Simulation summary

| Formula | Space group | Case | Functional | Remark | Result |
|---|---|---|---|---|---|
| RuAl7 | P2/m | - | MACE-MPA-0 (machine-learned potential) | - | Hill-averaged shear modulus G$_H$ 39.75 GPa; Hill Young's modulus E$_H$ 105.7 GPa; Hill-averaged Poisson ratio 0.330; v$_L$ (polycrystal) 6.332 km s⁻¹; v$_t$ (polycrystal) 3.188 km s⁻¹; Debye temperature from elastic constants 427.9 K |
| cuprous cyanide | P6mm | - | HSE06+D3 | - | calculated E$_g$^dir 3.454 eV |
| LaYRhPd | Amm2 | - | r²SCAN+rVV10 | - | average volume per atom 22.7 Å^3/atom |
| CaGa$_2$SiN$_4$ | I$\bar{4}$2m | - | r²SCAN | - | formation energy per atom -0.93 eV per atom |
| In$_4$GaP$_4$As | I$\bar{4}$m2 | at 1 GPa | HSE | - | calculated E$_g$^dir 1.317 eV |
| YAlN$_2$ | P3m1 | - | r²SCAN | - | average volume per atom 14.2 Å^3/atom |
| platinum monosulfide | P4$_2$/m | -4.5% uniaxial strain along [110] | r²SCAN | - | strain energy per atom 17.51 meV atom⁻¹; σ (uniaxial, tension positive) -7.096 GPa |
| Cd$_2$Zn$_3$S$_4$Se | R3m | - | Stillinger-Weber (force field) | without LO-TO splitting | highest-frequency Γ mode without LO–TO splitting 451 cm⁻¹ |